Simulation summary

We ran rev-vdW-DF2 on atomic Al adsorbed on Rh(211) and found that its net Bader charge on the adsorbate is 1.36 e, its work function change on adsorption (one adsorbate per 1.07 nm²) is -0.12 eV and its highest harmonic wavenumber of the adsorbate is 278 cm-1. We ran transition-state theory on ωB97M-V//r2SCAN+rVV10 on the reaction B2H6 → B2H6* (in which its B-H bond parts) on NH₂/NH-terminated amorphous Si₃N₄ (4.3 NH₂/nm², 4.3 NH/nm²) (1.16 nm² supercell, gas pressure 10 Pa) (remark: r2SCAN+rVV10 missed its lab check on sticking probabilities; its edge-sharing tetrahedra may be unusually reactive; one patch of a glass that a learned potential made; other bonds change too; the product can fall back, so it assumes a further step that takes 1 s; the slab has a lower form) and found that its log10 of the net rate per site in s⁻¹, ignoring competing reactions (150 °C) is -1.3, its log10 of the net rate per site in s⁻¹, ignoring competing reactions (250 °C) is -3.3, its log10 of the net rate per site in s⁻¹, ignoring competing reactions (350 °C) is -4.7 and its log10 of the net rate per site in s⁻¹, ignoring competing reactions (450 °C) is -5.7. We ran r2SCAN on Hf impurity at the coincidence-matched Cu(111)/Ta(110) (bcc) heterointerface (1 solute per 0.78 nm², 14:10 surface unit cell match, twist angle 10.2°, Ta strain 3.1% and -2.7%) (remark: this method missed its lab check; an idealized interface, with no sites tried inside the Ta; the conductor would break within itself first) and found that its Rice-Wang change in the work of separation per solute atom (negative if embrittling) (solute on the Ta fracture surface) is 0.99 eV and its change in the work of separation per area (solute on the Ta fracture surface) is 0.20 J/m². When interstitial Ga in wurtzite GaN [P63mc] (charge +2, spin 1/2, about C3v symmetry, nucleus: Ga with 3 N at 1.94 to 1.95 Å and 6 Ga at 2.43 to 2.51 Å, part of the defect and with the most spin) is calculated with HSE06 (remark: the isotropic part lacks core polarization), the isotropic ⁶⁹Ga hyperfine coupling a is 3970 MHz and the axial ⁶⁹Ga hyperfine coupling b (A∥ = a + 2b) is 78.2 MHz. When the reaction Mo((CH3)3CN)* → Mo(CH3C(CH2)(CH3)N)* + H* on Mo(111) is calculated with optB88-vdW//rev-vdW-DF2 (remark: the same calculation in rev-vdW-DF2 missed its lab check), the activation barrier from the adsorbed reactant is 0.88 eV. We ran ωB97M-V//PBE0-D3(BJ) on the gas-phase reaction Al(CH3CH(CH3)O)(C2H5)2 → Al(CH3CH(CH3)O)(C2H5) + C2H5 (remark: not checked against measurements) and found that its reaction enthalpy at 298 K is 327.9 kJ/mol. We ran HSE06 on a vacant oxygen site in low quartz (SiO₂) (charge -1, spin 1/2, about C1 symmetry, nucleus: Si with 3 O at 1.66 to 1.70 Å and 1 Si at 2.43 Å, 2.43 Å from the atom with the most spin) (remark: a lower, rearranged state exists; the isotropic part lacks core polarization) and found that its principal ²⁹Si hyperfine value (smallest in size) is -570 MHz, its principal ²⁹Si hyperfine value (middle in size) is -583 MHz and its principal ²⁹Si hyperfine value (largest in size) is -655 MHz. When the reaction cyclo[C(CCH2)CCHCHCH]* → cyclo[C(C)CCHCHCH]* + CH2* on Ni/Si-terminated NiSi(111) is calculated with r2SCAN+rVV10//rev-vdW-DF2 (remark: not checked against measurements; the surface itself rearranges), the reaction energy (each species adsorbed separately) is -0.21 eV. We ran rev-vdW-DF2 on Al(CH₃)/Ir(211) (A = 1.09 nm²) and found that its work function (5.5 per nm²) is 4.80 eV, its mean Bader charge per adsorbate (5.5 per nm²) is 1.34 e, its work function (6.4 per nm²) is 4.75 eV, its mean Bader charge per adsorbate (6.4 per nm²) is 1.34 e, its work function (8.2 per nm²) is 4.40 eV and its mean Bader charge per adsorbate (8.2 per nm²) is 1.32 e. We ran ωB97M-V//ωB97X-D3(BJ) on the gas-phase ion-pair formation e⁻ + W(CO)5(NCMe) → W(CO)4(NCMe)⁻ + CO⁺ + e⁻ (NCMe: acetonitrile) (remark: not checked against measurements) and found that its thermochemical threshold energy at 0 K is 14.82 eV. We ran r2SCAN+rVV10 on monoclinic (P21/c) ZrO2 with Ti on 37.5% of the cation sites (stress-free, one quasi-random Zr20Ti12O64 cell) and found that its density is 5.366 g/cm³ and its effective polar phonon frequency is 315 cm-1. When the third transition state in the aqueous cleavage of the Si-O bond of Si(OH)-O at a corner of the prism Si6O9, on the edge between its two triangles, whose other corners bear H (a cluster model of SiO2) by acid hydrolysis with H3O⁺ (3 further explicit waters, etchant at 1 mol/L, associative path; at this point: Si-O breaks and H transfer) is calculated with ωB97M-V/SMD//B3LYP-D4, the Si-O Wiberg bond order (bond to the leaving group) is 0.21, the intrinsic atomic orbital charge on the central Si is 1.92 e and the intrinsic atomic orbital charge on the leaving O is -0.86 e.